First-principles data

Task: estimate the DFT (r2SCAN) result for Er on Al's site in GaAl7N8 in Cm (an ordered alloy, on the 2a site with 4 N neighbours at a mean 1.90 Å).
Answer: distance between Er and its nearest neighbor N in the +1 charge state 2.13 Å and Er off-site displacement, q = +1 0.16 Å